| Crystal | Symmetry | Case | Functional | Remark | Seebeck coefficient S at T = 600 K and doping concentration 1e+18 cm⁻³ [uV/K] | Seebeck coefficient S at T = 600 K and doping concentration 1e+19 cm⁻³ [uV/K] | Seebeck coefficient S at T = 600 K and doping concentration 1e+20 cm⁻³ [uV/K] | Seebeck coefficient S at T = 600 K and doping concentration 1e+21 cm⁻³ [uV/K] |
|---|---|---|---|---|---|---|---|---|
| BaCuSe₂TeY | Cmcm | mobile electrons | r2SCAN+SOC | The undoped crystal's own electrons and holes change the coefficient by 10 μV/K or more up to 10¹⁸ per cm³ at 900 K, and the second set's often at heavier doping and lower temperature too. Those values hang on the gap, and on giving electrons and holes the same relaxation time. r2SCAN usually makes a gap too narrow. HSE06 gives these bands a gap of 1.32 eV | -541 | -344 | -160 | -45 |
| chalcopyrite AgGaSe2 | I-42d | holes | HSE06+SOC | - | 586 | 391 | 219 | 103 |